DFT results

compound & symmetry & case & theory & remark & net spin magnetization integrated over the cell [Bohr magnetons] & largest atomic spin magnetic moment [Bohr magnetons] \\
\hline
Ga$_{3}$AlO$_{6}$ & R3 & neutral gallium vacancy (site 2 of 3), 40-atom cell & PBEsol & - & 3 & 0.388 \\
ScAlCO & P63mc & neutral Sc interstitial, 32-atom cell & PBEsol & doubtful & 0.297 & 0.084 \\
GeSiN$_{2}$O & P2$_{1}$ & sulfur-on-nitrogen substitution (next to 1 Ge and 2 Si), 8.33% S & PBE+rVV10L & - & 0.999 & 0.294 \\
potassium lutetium sulfide & R-3m & strontium-on-potassium substitution, 14.3% Sr & PBE & doubtful & 0.195 & 0.011 \\
MgZn$_{2}$O$_{3}$ & Pmm2 & neutral zinc vacancy (site 1 of 3), 24-atom cell & PBEsol+U+D3(BJ) & - & 2 & 0.361 \\
Al3PAsSb & P3m1 & Se substituting for P, 1 in 4 & mBJ & doubtful & 0.116 & 0.004 \\
MgZnO$_{2}$ & C2/m & neutral zinc vacancy (site 1 of 2), 24-atom cell & r²SCAN & - & 2 & 0.230 \\
CdZnTe$_{2}$ & P3m1 & lithium-on-cadmium substitution, under -0.5% of biaxial strain in the (0001) plane, 11.1% Li & rSCAN & doubtful & 0.000 & 0.000 \\